Formula; Space group; Functional; net magnetic moment μ [μB/atom]
Al28MgO42; R3; DFT (r2SCAN); 0.00